B3LYP-D4/C-PCM predicts that the first transition state in the aqueous cleavage of the Ge-N bond of Ge(OH)3-NH2 (a cluster model of the oxidised surface of a nitride of Ge) by OH⁻ (3 further explicit waters, etchant at 1 mol/L, associative path; at this point: Ge-O forms and H transfer) has a Ge-N distance (bond to the leaving group) of 1.851 Å, a magnitude of the imaginary frequency of 185 cm-1, a Ge-O distance (forming bond) of 2.242 Å and an angle between the forming bond and the bond to the leaving group of 87 degrees.